Computed values

## CsCl-type H₄NF
r²SCAN results
longitudinal speed of sound in a polycrystal: 7.080 km/s
transverse speed of sound in a polycrystal: 3.816 km/s
elastic Debye temperature: 709.7 K

## La4IrRh3Au2 (Cm)
GGA-PBEsol results
longitudinal speed of sound in a polycrystal: 3.386 km/s
transverse speed of sound in a polycrystal: 1.483 km/s
elastic Debye temperature: 177.1 K

## Al3GaPAs2Sb (P1)
PET-OMat-S (machine-learned potential) results
longitudinal speed of sound in a polycrystal: 5.399 km/s
transverse speed of sound in a polycrystal: 3.108 km/s
elastic Debye temperature: 354.4 K

## cubic HfZrMoIr (#216)
MACE-MPA-0 (machine-learned potential) results
longitudinal speed of sound in a polycrystal: 5.245 km/s
transverse speed of sound in a polycrystal: 2.842 km/s
elastic Debye temperature: 361.8 K

## monoclinic ordered Al₀.₈In₀.₂As₀.₄Sb₀.₆ (#8)
PET-MAD-S 1.6+D3(BJ) (machine-learned potential) results
longitudinal speed of sound in a polycrystal: 4.598 km/s
transverse speed of sound in a polycrystal: 2.545 km/s
elastic Debye temperature: 280.0 K

## triclinic ordered InAl₀.₅Ga₁.₅NAs₂ (#1)
PET-OMat-S (machine-learned potential) results
longitudinal speed of sound in a polycrystal: 4.808 km/s
transverse speed of sound in a polycrystal: 2.679 km/s
elastic Debye temperature: 324.5 K

## cubic AlN (#225)
SevenNet-0 (machine-learned potential) results
longitudinal speed of sound in a polycrystal: 10.77 km/s
transverse speed of sound in a polycrystal: 6.085 km/s
elastic Debye temperature: 991.7 K
measured: AlN (P63mc): longitudinal speed of sound = 10.4 km/s, Debye temperature = 1000 K (calorimetric, Debye fit to Cp over wide temperature range); AlN (wurtzite, P63mc): transverse speed of sound = 6333 m/s

## tetragonal Co₂Ni₃ (#139)
r²SCAN results
longitudinal speed of sound in a polycrystal: 6.136 km/s
transverse speed of sound in a polycrystal: 3.188 km/s
elastic Debye temperature: 483.7 K

## monoclinic Cs₂KCr₃Te₆ (#12)
r²SCAN results
longitudinal speed of sound in a polycrystal: 3.421 km/s
transverse speed of sound in a polycrystal: 1.977 km/s
elastic Debye temperature: 205.7 K

## monoclinic Y₄SnSbSeS (#10)
GGA-PBEsol results
longitudinal speed of sound in a polycrystal: 4.655 km/s
transverse speed of sound in a polycrystal: 2.644 km/s
elastic Debye temperature: 298.4 K

## orthorhombic ordered CsMg₀.₅Cd₀.₅Sb₀.₅As₀.₅ (#24)
GGA-PBEsol results
longitudinal speed of sound in a polycrystal: 2.695 km/s
transverse speed of sound in a polycrystal: 1.599 km/s
elastic Debye temperature: 164.4 K

## monoclinic Zr₄Ta₂Si₄C (#12)
GGA-PBEsol results
longitudinal speed of sound in a polycrystal: 4.922 km/s
transverse speed of sound in a polycrystal: 2.586 km/s
elastic Debye temperature: 327.9 K

## orthorhombic Ir₆Zn₃AlGa₂ (#65)
GGA-PBEsol results
longitudinal speed of sound in a polycrystal: 5.009 km/s
transverse speed of sound in a polycrystal: 2.662 km/s
elastic Debye temperature: 372.4 K

## trigonal Al₅InAs₆ (#157)
HSE results
longitudinal speed of sound in a polycrystal: 5.574 km/s
transverse speed of sound in a polycrystal: 3.153 km/s
elastic Debye temperature: 363.2 K

## orthorhombic ordered Ca₂Zn₀.₅Cd₀.₅N₂ (#65)
GGA-PBEsol results
longitudinal speed of sound in a polycrystal: 6.045 km/s
transverse speed of sound in a polycrystal: 3.401 km/s
elastic Debye temperature: 444.6 K

## orthorhombic Co₆Ni₃Cu (#38)
GGA-PBEsol results
longitudinal speed of sound in a polycrystal: 6.269 km/s
transverse speed of sound in a polycrystal: 3.328 km/s
elastic Debye temperature: 505.8 K

## Ni3PdAu3In2 (Cm)
GGA-PBEsol results
longitudinal speed of sound in a polycrystal: 3.940 km/s
transverse speed of sound in a polycrystal: 1.546 km/s
elastic Debye temperature: 211.1 K

## Li2Sr2AsP (Pmc21)
r²SCAN results
longitudinal speed of sound in a polycrystal: 4.782 km/s
transverse speed of sound in a polycrystal: 2.855 km/s
elastic Debye temperature: 333.0 K

## monoclinic Ni₂Pd₂Au₃In₂ (#8)
GGA-PBEsol results
longitudinal speed of sound in a polycrystal: 3.963 km/s
transverse speed of sound in a polycrystal: 1.633 km/s
elastic Debye temperature: 220.4 K

## triclinic LiLuSeS (#1)
HISS results
longitudinal speed of sound in a polycrystal: 3.972 km/s
transverse speed of sound in a polycrystal: 2.311 km/s
elastic Debye temperature: 277.6 K

## hexagonal MnCuGa (#187)
GGA-PBEsol results
longitudinal speed of sound in a polycrystal: 5.292 km/s
transverse speed of sound in a polycrystal: 2.965 km/s
elastic Debye temperature: 420.6 K

## orthorhombic Mn₃FeC₄ (#25)
r²SCAN results
longitudinal speed of sound in a polycrystal: 6.445 km/s
transverse speed of sound in a polycrystal: 3.467 km/s
elastic Debye temperature: 535.2 K

## cubic PtGe₂ (#225)
MACE-MPA-0 (machine-learned potential) results
longitudinal speed of sound in a polycrystal: 3.957 km/s
transverse speed of sound in a polycrystal: 1.701 km/s
elastic Debye temperature: 215.8 K

## IrCoGa2 (P4/mmm)
GGA-PBEsol results
longitudinal speed of sound in a polycrystal: 5.060 km/s
transverse speed of sound in a polycrystal: 2.561 km/s
elastic Debye temperature: 367.1 K

## antiperovskite Ba₃SnO
r²SCAN results
longitudinal speed of sound in a polycrystal: 3.744 km/s
transverse speed of sound in a polycrystal: 2.242 km/s
elastic Debye temperature: 230.9 K

## Ga3AlSb2As2 (Amm2)
MACE-MPA-0 (machine-learned potential) results
longitudinal speed of sound in a polycrystal: 4.298 km/s
transverse speed of sound in a polycrystal: 2.386 km/s
elastic Debye temperature: 265.0 K

## monoclinic ordered BeZn₀.₅Hg₀.₅S₂ (#6)
r²SCAN results
longitudinal speed of sound in a polycrystal: 5.316 km/s
transverse speed of sound in a polycrystal: 2.908 km/s
elastic Debye temperature: 367.6 K

## tetragonal Hf₃Sc₃Ru₄Ni₂ (#139)
GGA-PBEsol results
longitudinal speed of sound in a polycrystal: 5.154 km/s
transverse speed of sound in a polycrystal: 2.767 km/s
elastic Debye temperature: 365.5 K

## monoclinic Zn₅CdS₅Se (#3)
GGA-PBEsol results
longitudinal speed of sound in a polycrystal: 4.968 km/s
transverse speed of sound in a polycrystal: 2.556 km/s
elastic Debye temperature: 311.1 K

## monoclinic ordered In₀.₅Ga₀.₅Al₂NP₂ (#8)
r²SCAN results
longitudinal speed of sound in a polycrystal: 7.271 km/s
transverse speed of sound in a polycrystal: 4.109 km/s
elastic Debye temperature: 524.0 K

## W
PET-MAD-S 1.6 (machine-learned potential) results
longitudinal speed of sound in a polycrystal: 4.578 km/s
transverse speed of sound in a polycrystal: 2.562 km/s
elastic Debye temperature: 337.4 K
measured: longitudinal speed of sound = 5.41 km/s (bulk (plate) velocity, drawn), transverse speed of sound = 2887 m/s (293 K, annealed), Debye temperature = 384 K (from elastic constants, T to 0 K)

## tetragonal Sc₄Pd₄SnPb (#83)
GGA-PBEsol results
longitudinal speed of sound in a polycrystal: 4.402 km/s
transverse speed of sound in a polycrystal: 2.130 km/s
elastic Debye temperature: 268.4 K